Calculated properties

- amorphous Sn56Zn23In21 oxide: r2SCAN+rVV10 (remark: a learned potential made the glass; this method failed its lab check; its conductivities tend to be low) Allen-Feldman thermal conductivity (600 K) 0.889 W/(m K)
- amorphous indium tin gallium oxide (In0.6Sn0.35Ga0.05O1.675): r2SCAN+rVV10 (remark: a learned potential made the glass; this method failed its lab check; its conductivities tend to be low) Allen-Feldman thermal conductivity (100 K) 0.438 W/(m K), Allen-Feldman thermal conductivity (150 K) 0.574 W/(m K), Allen-Feldman thermal conductivity (200 K) 0.669 W/(m K), Allen-Feldman thermal conductivity (250 K) 0.734 W/(m K), Allen-Feldman thermal conductivity (400 K) 0.835 W/(m K), Allen-Feldman thermal conductivity (500 K) 0.865 W/(m K)
- amorphous Zr51Bi49 oxide: r2SCAN+rVV10 (remark: a learned potential made the glass; this method failed its lab check; its conductivities tend to be low) Allen-Feldman thermal conductivity (600 K) 0.755 W/(m K)
- amorphous aluminum scandium oxide (Sc/(Al+Sc) = 0.5): r2SCAN+rVV10 (remark: a learned potential made the glass; this method failed its lab check; its conductivities tend to be low) Allen-Feldman thermal conductivity (100 K) 0.559 W/(m K), Allen-Feldman thermal conductivity (150 K) 0.856 W/(m K), Allen-Feldman thermal conductivity (200 K) 1.07 W/(m K), Allen-Feldman thermal conductivity (250 K) 1.23 W/(m K), Allen-Feldman thermal conductivity (400 K) 1.48 W/(m K), Allen-Feldman thermal conductivity (500 K) 1.56 W/(m K)
- amorphous Hf-Al-Si-La-O-N (cation ratio Hf:Al:Si:La = 34:31:29:6, N/(N+O) = 0.13): r2SCAN+rVV10 (remark: a learned potential made the glass; this method failed its lab check; its conductivities tend to be low) Allen-Feldman thermal conductivity (100 K) 0.338 W/(m K), Allen-Feldman thermal conductivity (150 K) 0.487 W/(m K), Allen-Feldman thermal conductivity (200 K) 0.601 W/(m K), Allen-Feldman thermal conductivity (250 K) 0.686 W/(m K), Allen-Feldman thermal conductivity (400 K) 0.834 W/(m K), Allen-Feldman thermal conductivity (500 K) 0.883 W/(m K)
- amorphous Ag–Te–Se (6 at.% Ag, 87 at.% Te and 7 at.% Se): r2SCAN+rVV10 (remark: a learned potential made the glass; this method failed its lab check; its conductivities tend to be low) Allen-Feldman thermal conductivity (600 K) 0.155 W/(m K)